DFT results

We ran r2SCAN on LaAgOSe (space group P4/nmm) (+1% uniaxial strain along [001]) and found that its static dielectric constant κ is 22.3. When MgSnP<sub>2</sub>O<sub>8</sub> (space group C2/m) (-1.5% biaxial strain in the (100) plane) is calculated with r2SCAN, the static dielectric constant κ is 7.3. When K3RbAg2Sb2 (space group Pm) is calculated with PBEsol (remark: doubtful), the static dielectric constant κ is 12.1. We ran r2SCAN+D3(BJ) on Ba<sub>4</sub>Sr<sub>2</sub>ZrO<sub>8</sub> (space group I4/mmm) and found that its static dielectric constant κ is 30.4. We ran PBEsol on Be<sub>2</sub>CdZn<sub>2</sub>S<sub>5</sub> (space group R3m) (at 12 GPa) and found that its static dielectric constant κ is 8.2. When Mg2SeTe (space group I-42d) (+1.2% biaxial strain in the (001) plane) is calculated with r2SCAN, the static dielectric constant κ is 7.2. When α-Ga4GeO8 (space group C2/m) is calculated with r2SCAN, the static dielectric constant κ is 10.1. We ran PBEsol on NaLi<sub>3</sub>TiS<sub>4</sub> (space group P-43m) and found that its static dielectric constant κ is 6.3. We ran SOGGA on MgZrF6 (space group Fm-3m) and found that its static dielectric constant κ is 5.5. When Bi<sub>4</sub>O<sub>7</sub> (space group P-1) (+2% biaxial strain in the (001) plane) is calculated with r2SCAN, the static dielectric constant κ is 36.9. When KAlSiO<sub>4</sub> (space group I-4) (+3.6% biaxial strain in the (110) plane, other dimensions held) is calculated with r2SCAN, the static dielectric constant κ is 6.7. We ran PBEsol on RbIrSe<sub>2</sub> (space group P-3m1) (remark: doubtful) and found that its static dielectric constant κ is 12.1.